| crystal | system | method | remark | shift of the vacuum level by the adsorbate (relative to the adsorbate-free surface) [eV] |
|---|---|---|---|---|
| (101) face of alpha-cristobalite SiO2 carrying 4.9 hydroxyls per square nanometre as single silanols | adsorbed product of the step O-Hf(OiPr)3* + H2O → O-Hf(OH)(OiPr)2* + iPrOH (earlier: Hf(OiPr)4 monomer binds at O-H and loses OiPr as iPrOH), adsorbate coverage of 0.61 per nm² | r²SCAN on r²SCAN+rVV10 geometries | the product may have lower forms | -0.61 |